Simulation summary

* GePbS4 (space group I-4): PET-MAD-S 1.6 (machine-learned potential) G_Hill 9.53 GPa, E_Hill 24.19 GPa, second-order elastic constant C11 28.87 GPa, second-order elastic constant C12 3.73 GPa, second-order elastic constant C13 19.03 GPa, second-order elastic constant C33 32.80 GPa
* AgAlCl4 (silver tetrachloroaluminate) (space group I-4): DFT-PBEsol G_Hill 3.24 GPa, E_Hill 8.30 GPa, second-order elastic constant C11 8.93 GPa, second-order elastic constant C12 2.87 GPa, second-order elastic constant C13 6.38 GPa
* zinc lead phosphide (ZnPbP2) (space group I-42d): PET-OMAD-S (machine-learned potential) G_Hill 29.59 GPa, E_Hill 76.42 GPa, second-order elastic constant C11 85.00 GPa, second-order elastic constant C12 47.97 GPa, second-order elastic constant C13 48.48 GPa, second-order elastic constant C33 89.31 GPa
* CdHg2S3TeZn (space group Cm): MACE-MPA-0 (machine-learned potential) G_Hill 15.11 GPa, E_Hill 40.65 GPa, ω_max(Γ) of the simulation cell 262.0 cm-1, mixing enthalpy with respect to Cm CdHg2ZnTe4 and Cm CdHg2ZnS4 53.69 meV atom⁻¹, ν_H 0.345, aggregate compressional wave velocity V_P 3.240 km/s
* tungsten molybdenum silicide (W2MoSi) (space group Ama2): DFT-PBEsol G_Hill 145.9 GPa, E_Hill 374.3 GPa, ν_H 0.282, aggregate compressional wave velocity V_P 5.865 km/s, S-wave velocity of the polycrystalline material 3.229 km/s, Debye temperature derived from elastic moduli 438.5 K
* RuCu3Al4 (space group P4/mmm): MACE-MPA-0 (machine-learned potential) G_Hill 61.06 GPa, E_Hill 160.0 GPa, second-order elastic constant C11 201.3 GPa, second-order elastic constant C12 110.4 GPa, second-order elastic constant C13 112.7 GPa, second-order elastic constant C33 191.7 GPa
* intermetallic WMoCuAl9 (space group P312): MACE-MPA-0 (machine-learned potential) G_Hill 70.57 GPa, E_Hill 182.1 GPa, second-order elastic constant C11 221.4 GPa, second-order elastic constant C12 106.0 GPa, second-order elastic constant C13 91.75 GPa, second-order elastic constant C33 285.9 GPa
* CdGeO6Te (space group P312): DFT-PBEsol G_Hill 55.14 GPa, E_Hill 145.0 GPa, second-order elastic constant C11 284.5 GPa, second-order elastic constant C12 136.0 GPa, second-order elastic constant C13 70.99 GPa
* intermetallic Ti5TaIr2 (space group P-4m2): SevenNet-l3i5 (machine-learned potential) G_Hill 32.33 GPa, E_Hill 91.94 GPa, second-order elastic constant C11 236.9 GPa, second-order elastic constant C12 176.9 GPa, second-order elastic constant C13 175.2 GPa, second-order elastic constant C33 240.3 GPa
* Hg5S4Se (space group Cm): SevenNet-0 (machine-learned potential) G_Hill 11.26 GPa, E_Hill 31.22 GPa, ν_H 0.387, aggregate compressional wave velocity V_P 2.903 km/s, S-wave velocity of the polycrystalline material 1.249 km/s, Debye temperature derived from elastic moduli 138.6 K
* intermetallic TiNi5Al4 (space group P4/mmm): MACE-MPA-0 (machine-learned potential) G_Hill 56.84 GPa, E_Hill 152.8 GPa, second-order elastic constant C11 202.7 GPa, second-order elastic constant C12 138.4 GPa, second-order elastic constant C13 150.8 GPa, second-order elastic constant C33 181.9 GPa
* CdZrO3 (cadmium zirconate) (space group Pnma): DFT-PBEsol G_Hill 72.67 GPa, E_Hill 191.9 GPa, ν_H 0.321, aggregate compressional wave velocity V_P 6.410 km/s, S-wave velocity of the polycrystalline material 3.294 km/s
* HKSZn (space group R-3m): PET-MAD-S 1.6 (machine-learned potential) G_Hill 22.55 GPa, E_Hill 55.99 GPa, second-order elastic constant C11 73.99 GPa, second-order elastic constant C12 27.38 GPa, second-order elastic constant C13 22.50 GPa, second-order elastic constant C33 44.18 GPa
* intermetallic YHfCu4Al2 (space group P-6m2): MACE-MPA-0 (machine-learned potential) G_Hill 48.80 GPa, E_Hill 125.8 GPa, second-order elastic constant C11 176.1 GPa, second-order elastic constant C12 76.21 GPa, second-order elastic constant C13 65.32 GPa, second-order elastic constant C33 138.0 GPa
* Al3GaNP3 (space group Amm2): GFN1-xTB (tight binding) G_Hill 35.47 GPa, E_Hill 91.48 GPa, ν_H 0.289, Vickers hardness (empirical model) 5.357 GPa, aggregate compressional wave velocity V_P 6.612 km/s, S-wave velocity of the polycrystalline material 3.599 km/s
* intermetallic W2Rh3Zn (space group P4/mmm): PET-OMat-S (machine-learned potential) G_Hill 116.2 GPa, E_Hill 298.5 GPa, second-order elastic constant C11 436.7 GPa, second-order elastic constant C12 108.4 GPa, second-order elastic constant C13 171.8 GPa, second-order elastic constant C33 309.0 GPa